First-principles data

Q: What does RPBE//r2SCAN+rVV10 give for the reaction AlMe3 → C3H8Al* + H* (by C-H scission; AlMe3 = trimethylaluminium) on Ru(0001) (clean surface) (1.01 nm² cell) (remark: not checked against measurements; other bonds change too)?
A: The energy of the adsorbed products relative to the separated reactants is -1.10 eV.

Task: estimate the RPBE//rev-vdW-DF2 result for the surface reaction CHCHCHCH(C)O* + O* ⟶ CHCCHCH(C)O* + OH* on the Mo(111) slab (remark: not checked against measurements).
Answer: energy change of the surface reaction, each species adsorbed on its own 0.50 eV